Calculated properties

crystal & space group & case & functional & remark & result \\
\hline
La4PtPS2 & P2/m & - & r²SCAN+D3(BJ) & - & density of electronic states g(E) within roughly 0.2 eV on either side of the Fermi level 0.695 states/eV per atom \\
Au4AgIn & Cmmm & - & HISS & doubtful: the k-mesh, or the interpolation on it, may be too coarse & density of electronic states g(E) within roughly 0.2 eV on either side of the Fermi level 0.238 states/eV per atom \\
V6TaMn & Cmmm & - & DFT-r2SCAN & - & density of electronic states g(E) within roughly 0.2 eV on either side of the Fermi level 1.318 states/eV per atom \\
Hf2CrNi & P4/mmm & - & OFR2 & - & density of electronic states g(E) within roughly 0.2 eV on either side of the Fermi level 0.909 states/eV per atom; mean Fermi velocity ⟨vF⟩ 3.242 10⁵ m/s; DOS spin polarization near EF -36.44 %; largest single-site spin moment (m_max) 1.080 μ_B \\
Mg2Pt4B & Cmmm & biaxially strained by -2% in the (001) plane & DFT (LDA) & - & density of electronic states g(E) within roughly 0.2 eV on either side of the Fermi level 0.299 states/eV per atom \\
HfTiMoS6 & R3 & - & DFT (LDA) & - & density of electronic states g(E) within roughly 0.2 eV on either side of the Fermi level 0.591 states/eV per atom; largest single-site spin moment (m_max) 0.000 μ_B \\
Hf2Ta2C3 & C2/m & - & DFT-PBEsol & - & density of electronic states g(E) within roughly 0.2 eV on either side of the Fermi level 0.281 states/eV per atom \\
SrMgCdSi2 & P42/mmc & - & DFT (LDA) & - & density of electronic states g(E) within roughly 0.2 eV on either side of the Fermi level 0.339 states/eV per atom \\